Simulation summary

* La1 Ru1 Si1 (P4/nmm): HSE06 calculated band gap 0.00 eV
* Ba2 Cu1 F1 O2 (R-3m), +2% biaxial strain in the (0001) plane, other dimensions held: HSE06 calculated band gap 3.78 eV